Simulation summary

diamond cubic silicon (#227), Fe interstitial, charge +1, spin 3/2, about C3v symmetry, nucleus: Si with 4 Si at 2.35 to 2.42 Å and 1 Fe at 2.43 Å, 2.43 Å from the atom with the most spin, mean of 3 alike; r²SCAN on HSE06 geometries; ∫(ρ↑ − ρ↓) dV over the atom's Voronoi cell: 0.054 electrons